Simulation summary

CH<sub>3</sub>CHCH* → CH<sub>3</sub>CCH* + H* on Ru(10-15); harmonic transition-state theory on optB88-vdW//rev-vdW-DF2 (remark: the same calculation in rev-vdW-DF2 missed its lab check on barriers); log10 of the forward rate constant in s⁻¹ (200 °C) 12.0; log10 of the forward rate constant in s⁻¹ (300 °C) 12.2; log10 of the forward rate constant in s⁻¹ (400 °C) 12.4; log10 of the backward rate constant in s⁻¹ (300 °C, per site at unit coverages) 5.0